crystal, symmetry, method, "energy of mixing ΔE_mix (reference states: KZn2BO3Br2 and KMg2BO3Br2, both in space group R32) [meV per atom]"
KMgZnBO3Br2, R3, hybrid DFT (HSE06), -2.123